a shorted capacitor of polar (Pca21) Hf0.5Zr0.5O2 (001) between Pt(110) electrodes (8 cation planes thick, ordered alloy, fcc Pt strained to fit the film, abrupt single-domain model, polarization counted from cubic fluorite, polarized from bottom to top, with one O moved from the film's outermost layer into the electrode at the bottom interface, one per 79 Å², neutral cell) was studied in LDA on r2SCAN+rVV10 geometries (remark: not checked against measurements; the electrode is strained by up to 5.7%; an electrode reconstructed; the defect is spread over several sites; an unfinished lab check has two electrodes in the wrong order), where its energy to transfer that O atom into the electrode equals 2.47 eV. a RuAl(110)/Pca2_1-Hf0.5Zr0.5O2(001)/RuAl(110) heterostructure under short-circuit boundary conditions (8 cation planes thick, ordered alloy, CsCl-type RuAl strained to fit the film, abrupt single-domain model, polarization counted from cubic fluorite, polarized from bottom to top, with one O moved from the film's outermost layer into the electrode at the bottom interface, one per 79 Å², neutral cell) was studied in PBEsol with a finer k-mesh on r2SCAN+rVV10 geometries (remark: not checked against measurements; an unfinished lab check has two electrodes in the wrong order), where its energy to transfer that O atom into the electrode equals 2.32 eV. Within LDA on r2SCAN+rVV10 geometries, a RhAl(110)/Pca2_1-Hf0.5Zr0.5O2(001)/RhAl(110) heterostructure under short-circuit boundary conditions (8 cation planes thick, ordered alloy, CsCl-type RhAl strained to fit the film, abrupt single-domain model, polarization counted from cubic fluorite, polarized from bottom to top, with one O moved from the film's outermost layer into the electrode at the top interface, one per 79 Å², neutral cell) (remark: not checked against measurements; an electrode reconstructed; the defect is spread over several sites; an unfinished lab check has two electrodes in the wrong order) is found to have an energy to transfer that O atom into the electrode of 2.73 eV. Within r2SCAN+rVV10, a zero-bias junction of FE Hf0.5Zr0.5O2(001) (Pca2_1) with Ti-terminated TiN(111) on both sides (8 cation planes thick, ordered alloy, rock-salt TiN strained to fit the film, abrupt single-domain model, polarization counted from cubic fluorite, polarized from bottom to top, with one O moved from the film's outermost layer into the electrode at the bottom interface, one per 79 Å², neutral cell) (remark: not checked against measurements; an electrode reconstructed; the vacancy moved or changed its form; the defect is spread over several sites; an unfinished lab check has two electrodes in the wrong order; the film became distorted at an interface) is found to have an energy to transfer that O atom into the electrode of 0.42 eV. Within RPBE on r2SCAN+rVV10 geometries, FE Hf0.5Zr0.5O2(001) (Pca2_1) between Si-terminated WSi2(001) plates with no voltage across them (8 cation planes thick, ordered alloy, tetragonal WSi2 strained to fit the film, abrupt single-domain model, polarization counted from cubic fluorite, polarized from bottom to top, with one O moved from the film's outermost layer into the electrode at the bottom interface, one per 53 Å², neutral cell) (remark: not checked against measurements; an unfinished lab check has two electrodes in the wrong order) is found to have an energy to transfer that O atom into the electrode of 3.53 eV. Within RPBE on r2SCAN+rVV10 geometries, a shorted capacitor of polar (Pca21) Hf0.5Zr0.5O2 (001) between Ir(110) electrodes (8 cation planes thick, ordered alloy, fcc Ir strained to fit the film, abrupt single-domain model, polarization counted from cubic fluorite, polarized from bottom to top, with one O moved from the film's outermost layer into the electrode at the bottom interface, one per 79 Å², neutral cell) (remark: not checked against measurements; an unfinished lab check has two electrodes in the wrong order) is found to have an energy to transfer that O atom into the electrode of 4.56 eV. a shorted capacitor of polar (Pca21) Hf0.5Zr0.5O2 (001) between Mo(110) electrodes (8 cation planes thick, ordered alloy, bcc Mo strained to fit the film, abrupt single-domain model, polarization counted from cubic fluorite, polarized from bottom to top, with one O moved from the film's outermost layer into the electrode at the bottom interface, one per 79 Å², neutral cell) was studied in r2SCAN+rVV10 (remark: not checked against measurements; the moved atom left the layer that it was put in; an unfinished lab check has two electrodes in the wrong order), where its energy to transfer that O atom into the electrode equals 2.48 eV. Within RPBE on r2SCAN+rVV10 geometries, a shorted capacitor of polar (Pca21) Hf0.5Zr0.5O2 (001) between Si-ended MoSi2(001) electrodes (8 cation planes thick, ordered alloy, tetragonal MoSi2 strained to fit the film, abrupt single-domain model, polarization counted from cubic fluorite, polarized from bottom to top, with one O moved from the film's outermost layer into the electrode at the top interface, one per 53 Å², neutral cell) (remark: not checked against measurements; an unfinished lab check has two electrodes in the wrong order) is found to have an energy to transfer that O atom into the electrode of 4.17 eV. a zero-bias junction of FE Hf0.5Zr0.5O2(001) (Pca2_1) with O-terminated IrO2(100) on both sides (8 cation planes thick, ordered alloy, rutile IrO2 strained to fit the film, abrupt single-domain model, polarization counted from cubic fluorite, polarized from bottom to top, with one O moved from the film's outermost layer into the electrode at the bottom interface, one per 79 Å², neutral cell) was studied in PBEsol with a finer k-mesh on r2SCAN+rVV10 geometries (remark: not checked against measurements; the defect is spread over several sites; an unfinished lab check has two electrodes in the wrong order; the film became distorted at an interface), where its energy to transfer that O atom into the electrode equals 5.36 eV. FE Hf0.5Zr0.5O2(001) (Pca2_1) between Co-terminated CoSi2(001) plates with no voltage across them (8 cation planes thick, ordered alloy, fluorite-type CoSi2 strained to fit the film, abrupt single-domain model, polarization counted from cubic fluorite, polarized from bottom to top, with one O moved from the film's outermost layer into the electrode at the bottom interface, one per 53 Å², neutral cell) was studied in r2SCAN+rVV10 (remark: not checked against measurements; the electrode is strained by up to 5.1%; an unfinished lab check has two electrodes in the wrong order), where its energy to transfer that O atom into the electrode equals 2.77 eV.